Simulation summary

crystal, symmetry, functional, low-frequency dielectric constant
cubic AgBr6Cs2Lu, "Fm-3m, no. 225", PBEsol, 11
tetragonal B2GaInN4, "I-42m, no. 121", PBEsol, 14